Computed values

r²SCAN+rVV10 predicts that monoclinic PmTmCl3 in C2/m has an electron effective mass along the b axis of 0.94 m₀, an electron effective mass m_e* at 2° from c of 1.6 m₀ and a CB effective mass m_e* at 2° from the a* direction of 22 m₀.